Compound	Space group	Functional	Energy of mixing from BaS and SrS in the P63/mmc structure [meV/atom]
Ba3Sr5S8	Amm2	HSE06	21.14